- Pd2AuTe6 [P-31c]: OFR2 (remark: doubtful: it includes the strain energy of another functional's geometry) energy relative to the P-31m order with 67% unlike pairs 2.817 meV/atom
- Li2TeF6 [P312, trigonal]: r2SCAN+D3(BJ) (remark: doubtful: it includes the strain energy of another functional's geometry) energy relative to the P-31m order with 67% unlike pairs 59.20 meV/atom
- TiSn2O6 [P-31m, trigonal], P-31m ordering, 33% unlike pairs: MN15 (remark: doubtful: it includes the strain energy of another functional's geometry) energy relative to the P-31m order with 67% unlike pairs -72.51 meV/atom
- Hf2NbTe6 [P-31c]: DFT-LDA (remark: doubtful: it includes the strain energy of another functional's geometry) energy relative to the P-31m order with 67% unlike pairs 0.975 meV/atom